DFT results

[PET-MAD-S 1.6 (machine-learned potential)] A15 AuZr3, Pd_Au center, 1 out of 8: energy of substitution = 0.3 eV
[DFT-LDA] wurtz-stannite CdCu2SiS4, Au_Si center, 1 out of 4 (remark: doubtful: it includes the strain energy of another functional's geometry): energy of substitution = 3.5 eV
[PBEsol+D3(BJ)] K4Cu2SbBi (Amm2), Se_Sb center, 1 out of 4 (remark: doubtful: it includes the strain energy of another functional's geometry): energy of substitution = -0.8 eV
[DFT (PBEsol)] GaRh2CaGe (I4mm), Cd_Ga center, 1 out of 5: energy of substitution = 1.6 eV
[DFT (PBEsol)] PtCa6O8 (Fm-3m), N_O center (6-fold site), 1 out of 32: energy of substitution = 5.8 eV
[r2SCAN meta-GGA] Y6Se2S3 (C2/m), Hf_Y center (next to 6 S), 1 out of 18: energy of substitution = 2.3 eV
[r2SCAN+rVV10] CoSc2Mg (P4/mmm), Hf_Sc center, 1 out of 16 (remark: doubtful: it includes the strain energy of another functional's geometry): energy of substitution = 0.3 eV
[DFT (PBEsol)] AgCo (P3m1), Cu_Ag center (site 1 of 2), 1 out of 18: energy of substitution = -0.2 eV
[DFT-LDA] WNi7 (P-6m2), Pt substituting for Ni (site 2 of 3), 1 in 21 (remark: doubtful: it includes the strain energy of another functional's geometry): energy of substitution = -0.1 eV
[r2SCAN+rVV10] HfTiSe3Te (P21/m), V substituting for Ti, 1 in 4 (remark: doubtful: it includes the strain energy of another functional's geometry): energy of substitution = 1.5 eV
[r2SCAN+D3(BJ)] Ta2CSb2 (R-3m), Zr_Ta center, 1 out of 14: energy of substitution = -0.9 eV
[GAM] Hg5Cd3Te8 (Cm), P_Te center (site 6 of 8), 1 out of 16 (remark: doubtful: it includes the strain energy of another functional's geometry): energy of substitution = 1.5 eV
[DFT (PBEsol)] InCuAg4 (P4/mmm), Mg_Ag center (13-fold site), 1 out of 16 (remark: doubtful): energy of substitution = -0.5 eV
[r2SCAN meta-GGA] InPt2Mg (P4/mmm), Fe_Pt center, 1 out of 16: energy of substitution = 1.9 eV
[WC] AuPdPt2Ba6 (R3), Mn_Pt center (site 1 of 2), 1 out of 6 (remark: doubtful: it includes the strain energy of another functional's geometry): energy of substitution = 3.7 eV
[rev-vdW-DF2] Pt2TaSe5Te (Cm), S_Te center, 1 out of 6 (remark: doubtful: it includes the strain energy of another functional's geometry): energy of substitution = -1.2 eV
[r2SCAN+SOC] Cu3Au-type Pt3Ti, Y_Ti center, 1 out of 8 (remark: doubtful): energy of substitution = -0.7 eV
[optB88-vdW] rhombohedral aluminium carbide (R-3m), Sb_Al center (site 1 of 2), 1 out of 28 (remark: doubtful: it includes the strain energy of another functional's geometry): energy of substitution = 6.2 eV
[r2SCAN meta-GGA] In6PAs2Sb3 (P3m1), Te_As center (site 2 of 2), 1 out of 6 (remark: doubtful): energy of substitution = 0.2 eV
[mBEEF] Ga4Co2Zr3 (P-6), Ir_Co center (next to 3 Ga and 6 Zr), 1 out of 6 (remark: doubtful: it includes the strain energy of another functional's geometry): energy of substitution = -1.0 eV
[HSE06 hybrid DFT] wurtz-stannite CdAg2SiS4, Se_S center (site 1 of 3), 1 out of 16 (remark: doubtful: it includes the strain energy of another functional's geometry): energy of substitution = 0.2 eV
[r2SCAN+rVV10] MnPS3 (C2/m), Sn substituting for Mn, 1 in 6: energy of substitution = 2.1 eV
[r2SCAN meta-GGA] Bi2CdCa2 (Cmc21), In_Cd center, 1 out of 6 (remark: doubtful): energy of substitution = 0.7 eV
[r2SCAN-L] Ga5Al3As6Sb2 (Pm), Se substituting for Sb (next to 1 Al and 3 Ga), 1 in 4 (remark: doubtful: it includes the strain energy of another functional's geometry): energy of substitution = -0.1 eV
[r2SCAN meta-GGA] beta-AuTi3 (Pm-3n), Ta_Ti center, 1 out of 24: energy of substitution = 0.3 eV
[MACE-MPA-0 (machine-learned potential)] L12 Pd3V, Y_Pd center, 1 out of 24: energy of substitution = 0.2 eV
[MACE-MPA-0 (machine-learned potential)] Pt2VS6 (P-3m1), Cr_V center, 1 out of 4 (remark: doubtful: it includes the strain energy of another functional's geometry): energy of substitution = 0.7 eV
[r2SCAN+rVV10] In5AuSc (P4/mmm), Al_In center (11-fold site), 1 out of 20: energy of substitution = 0.1 eV
[HSE06 hybrid DFT] GaNb6Ti (Amm2), Al_Ga center, 1 out of 4 (remark: doubtful: it includes the strain energy of another functional's geometry): energy of substitution = 0.1 eV
[DFT (PBEsol)] SrSnO3 (Imma), Rb substituting for Sr, 1 in 6: energy of substitution = 4.9 eV
[DFT (PBEsol)] Nb2Ba4O9 (P63/m), Ta_Nb center, 1 out of 4: energy of substitution = -0.6 eV
[HSE06 hybrid DFT] TlSe-type GaInTe2, Re_Ga center, 1 out of 8 (remark: doubtful: it includes the strain energy of another functional's geometry): energy of substitution = 3.7 eV